DFT results

Compound; Space group; Case; Theory; Remark; Result
SnSi₇C₂Ge₆; Imm2, #44; neutral Si_Ge defect (site 1 of 3), calculated in a cell of 32 atoms; GFN1-xTB (tight binding); doubtful: this method may have relaxed the cell to another structure than the given one; near-Fermi-level density of states (DOS, window half-width ≈ 0.4 eV) 0.309 states/eV per atom
BiPtBaO₆; P312, #149; neutral Oᵢ defect, 27-atom host supercell, chemical potentials taken from the elemental phases; DFT-r2SCAN; -; formation enthalpy 0.6 eV